Computed values

phonons alone in r2SCAN, at 300 K run on Y2RhAg in P4/mmm finished: electron mean free path λ at 300 K (r2SCAN, with any SOC correction) = 8.5 nm, phonon contribution to the electrical resistivity at 300 K at the r2SCAN level, with any spin-orbit coupling (SOC) correction included = 12.81 μΩ cm